Calculated properties

compound & space group & case & observed & method & remark & result \\
\hline
face-centered cubic Ru & - & - & Ru (P63/mmc): shear modulus = 172.6 GPa, Young's modulus = 414 GPa (annealed) & PBEsol & - & mean density of states in a window of roughly ±0.2 eV centred on E$_F$ 1.048 states/eV per atom; mean Fermi velocity ⟨v$_F$⟩ 6.951 10⁵ m/s; VRH shear modulus G 204.7 GPa; modulus of elasticity (Hill average) 512.2 GPa; elastic stiffness c11 521.8 GPa; elastic stiffness c44 271.9 GPa \\
Hf$_2$VSe$_6$ & - & sheet, +0.5% biaxial strain in its plane & - & WC & - & magnetic moment 0.1 Bohr magnetons per atom \\
TiSiO$_4$ & Pmn2$_1$, orthorhombic & on the lattice of SnSiO4 & - & SCAN & - & direction-averaged hole mass m$_h$ (harmonic mean) 1.635 mₑ \\
ordered PtS$_{0.6}$Se$_{1.4}$ & Cm, monoclinic & - & - & rev-vdW-DF2 & - & volume per atom 20 Å3/atom \\
L10 PtZn & P4/mmm, tetragonal & - & - & PBE & - & lowest zone-center optical phonon frequency (negative if imaginary) 147.5 cm⁻¹ \\
TiMoSe$_4$ & Pmma, orthorhombic & - & - & PBE+D3(BJ) & - & cell parameter a 12.42 Å; cell length b 3.329 Å; c 5.861 Å; D$_{calc}$ 6.298 g/cm3; mean nearest-neighbour distance 2.529 Å; shortest bond length from Ti to its first coordination sphere 2.530 Å \\
dolomite-type SrB$_2$SnO$_6$ & R$\bar{3}$, rhombohedral & +1% biaxial strain in the (0001) plane & - & PBE & - & lattice strain perpendicular to the (0001) planes -1.173 % \\
ordered Sc$_{0.75}$Al$_{0.25}$N & Pm, monoclinic & +3% uniaxial strain along [100] & - & PBE & - & direction-averaged hole mass m$_h$ (harmonic mean) 0.478 mₑ; strain energy 3.718 meV per atom; uniaxial tensile stress (negative in compression) 2.848 GPa \\
Ag$_3$IBr$_2$ & P$\bar{3}$m1, trigonal & - & - & GFN1-xTB (tight binding) & without LO-TO splitting & highest phonon wavenumber at q = 0 (without LO–TO splitting) 136 cm⁻¹ \\
ordered Y$_3$In$_{0.5}$Al$_{0.5}$N$_4$ & C2/m, monoclinic & - & - & PET-MAD-S 1.6 (machine-learned potential) & - & lowest zone-center optical phonon frequency (negative if imaginary) -126.2 cm⁻¹ \\
NaHP$_2$O$_6$ & R32, rhombohedral & - & - & HSE06@PBE & - & computed min. direct gap 3.763 eV \\
AgCuAl$_2$ & P$\bar{6}$m2, hexagonal & +3% biaxial strain in the (10-10) plane, other dimensions held & - & PBEsol & - & mean density of states in a window of roughly ±0.2 eV centred on E$_F$ 0.267 states/eV per atom; strain energy 20.80 meV per atom; mean in-plane normal stress in the tension-positive convention 6.843 GPa \\
ordered Sc$_{0.6}$In$_{0.2}$Al$_{0.2}$N & Cm, monoclinic & +2.4% biaxial strain in the (100) plane & - & r2SCAN & - & longest center-to-vertex distance in the N coordination polyhedron 2.438 Å; lattice strain perpendicular to the (100) planes -1.184 % \\
NaFeN & P6$_3$mc, hexagonal & - & - & PET-OMat-S+D3(BJ) (machine-learned potential) & - & lowest zone-center optical phonon frequency (negative if imaginary) 54.78 cm⁻¹ \\
Co$_3$NiSi$_8$ & Cmmm, orthorhombic & at 8 GPa & - & RPBE & - & mean density of states in a window of roughly ±0.4 eV centred on E$_F$ 0.266 states/eV per atom \\
Mn$_2$PdCdSb$_2$ & Pm, monoclinic & - & - & PBEsol & doubtful: the cells may differ in a second way, such as a distortion that only some of them made, so their differences needn't come from the stated change & heat of formation 0.0 eV atom⁻¹ \\
NbVWS8 & Cm & at 1 GPa & - & rev-vdW-DF2 & - & mean density of states in a window of roughly ±0.4 eV centred on E$_F$ 0.308 states/eV per atom \\
ZnSnN$_2$ & P$\bar{6}$m2, hexagonal & - & - & r2SCAN & - & mean density of states in a window of roughly ±0.2 eV centred on E$_F$ 0.238 states/eV per atom \\
cubic perovskite PbTiO$_3$ & - & at 10 GPa & - & PBE & doubtful: the step to a band edge, which was taken from another method's bands, may not hold here & computed min. direct gap 1.530 eV \\
NbMo & Pm$\bar{3}$m, cubic & - & - & revTPSS & - & mean density of states in a window of roughly ±0.2 eV centred on E$_F$ 0.585 states/eV per atom \\
GdPtHgCd & F-43m & - & - & PBE & - & heat of formation -0.6 eV atom⁻¹ \\
KLaC$_2$O$_6$ & Cm, monoclinic & +1.5% biaxial strain in the (001) plane & - & PBEsol & - & volume per atom 14 Å3/atom \\
ordered Mg$_{0.5}$Zn$_{0.5}$ & R$\bar{3}$m, rhombohedral & - & - & PBEsol & doubtful: it includes the strain energy of another functional's geometry & ΔE (vs. P63/mmc phase) 99.99 meV per atom \\
CaSnO$_3$ & P4mm, tetragonal & - & - & WC & doubtful: it includes the strain energy of another functional's geometry & ΔE (vs. Pm$\bar{3}$m phase) -28.91 meV per atom \\